[rev-vdW-DF2] pristine m-ZrO2(001), ordered monolayer of the sulfonic acid C8H18O3S (R-SO3H → RSO3* + H*, R = octyl, H* on a surface anion), 2.48 molecules per nm², 2 per cell (remark: this kind of calculation missed its lab check; such tilts were far too large; includes a rearrangement of the surface): average tail tilt angle from the surface normal = 63 degrees
[HSE06] corundum (Al2O3), vanadium incorporated on the Al sublattice, charge -1, spin 3/2, about C3 symmetry, nucleus: Al with 6 O at 1.80 to 2.00 Å, 3.23 Å from the atom with the most spin, mean of 3 alike: aluminum-27 nuclear quadrupole coupling eQV_zz/h = -4.42 MHz, EFG asymmetry parameter η = 0.63, Voronoi atomic spin population ρ = 0.003 electrons, l = 0 projected spin population in the atom's PAW sphere = 0.001 electrons, p-projected spin magnetization within the atom's PAW sphere = 0.001 electrons, d-projected spin magnetization within the atom's PAW sphere = 0.001 electrons
[HSE06-D3(BJ)//r2SCAN+rVV10 with a CCSD(T) cluster correction] α-quartz SiO2(10-10) with 7.6 vicinal silanols per nm², etch step (*O)SiF3 + HF(g) + NH3(g) → *OH + NH3(g) + SiF4(g) (HF breaking the last Si-O back bond, with NH3 as the proton's relay; once the site has reacted with 2 HF), 1.31 nm² cell (remark: r2SCAN+rVV10 missed its lab check on barriers; a higher saddle may lie on the way; a proton is already shared or passed in the adsorbed state): activation energy from the adsorbed state = 1.48 eV
[r²SCAN] SiC (P63mc), interstitial N at the Si core of the basal 90° Shockley partial, 4H polytype, Burgers vector 1/3⟨1-100⟩, line along ⟨11-20⟩, glide plane (0001), core structure: glide set, with the single-period reconstruction, one defect per 12.3 Å of line: dNN(N) at the dislocation core, q = 0 = 1.49 Å, Löwdin charge on N at the dislocation core in charge state 0 = -0.72 e, local magnetic moment of N at the dislocation core, charge state 0 (Hirshfeld partitioning) = 0.01 μ_B, separation between the most favourable binding site and the centre of the dislocation core in charge state 0 = 0.6 Å, excess Voronoi volume of its most stable site in the clean dislocation core, for charge state 0 = 6.5 %
[r²SCAN] HfO4Zr (Pc, #7), Mg incorporated on the Hf sublattice (Mg_Hf), polar orthorhombic phase, Hf and Zr in alternate (001) planes, charge -1, C1 symmetry, atom: the defect's Mg, with 7 O as neighbours: largest principal self-force constant with all other atoms frozen = 9.99 eV/Å², on-site force constant along the intermediate principal axis (all other atoms fixed) = 7.14 eV/Å², minimum principal value of the onsite force-constant tensor Φii (all other atoms clamped) = 5.47 eV/Å²
[binary-encounter-Bethe (BEB) theory on G0W0 levels//ωB97X-D3(BJ)] gaseous HfCl, name: hafnium monochloride (remark: not checked against measurements): total ionization cross section at an incident electron energy of 50 eV = 10.0 Å², total ionization cross section at an incident electron energy of 70 eV = 9.83 Å², total ionization cross section at an incident electron energy of 100 eV = 9.04 Å², total ionization cross section at an incident electron energy of 200 eV = 6.69 Å², total ionization cross section at an incident electron energy of 500 eV = 3.75 Å², total ionization cross section at an incident electron energy of 1000 eV = 2.23 Å²
[HSEsol] rhombohedral perovskite AlLaO3, pair made of Sr incorporated on the La sublattice and F incorporated on the O sublattice (Sr_La–F_O), in its lowest form at each charge (remark: rough, as the host's stress is far from linear; depends on the cell's size; not checked against measurements): minimum principal component of the elastic dipole tensor for q = 0 (positive = expansive) = -7.5 eV, second-largest principal component of the elastic dipole tensor for charge state 0 (positive if the defect expands the lattice) = -5.4 eV, largest principal value of the elastic dipole tensor in charge state 0 (positive for lattice expansion) = 15.9 eV
[HISS] Al2O3/Al0.25Ga0.75N(0001) with N_O near the interface, 2.9 Å into the amorphous Al2O3 from interface 2, the N face, (000-1), of Al0.25Ga0.75N against Al2O3, at a site bonded to 3 Al (remark: one site in one model; includes a wider rearrangement of the stack; not converged with the cell's size; its depth differs with its charge; the same calculation in HSE06 missed its lab check): U_eff = E(q+1) + E(q−1) − 2E(q) at q = +2 = 1.45 eV